## Zn6Au3Ca2 (P31m), neutral interstitial Au (Au_i), 33 atoms per supercell
HSE06 results
electronic density of states near the Fermi level (within about 0.4 eV): 0.331 states/eV per atom

## Fe2CdO4 (I4_1/amd), neutral Cd-site vacancy (VCd), 28 atoms per supercell
AM05+U results
net spin magnetic moment per cell: 0.004 μ_B
largest atomic spin magnetic moment: 4.276 μ_B

## AlMoTiC (P6_3mc), (11-20) facet, film thickness 6.0 Å
PET-OMAD-S (machine-learned potential) results
surface formation energy: 2.74 J/m²

## moissanite-6H (SiC), substitutional S impurity at the C site (SC) (site 1 of 3), 1/24 substitution
PBE0 results
calculated occupied-unoccupied gap: 1.473 eV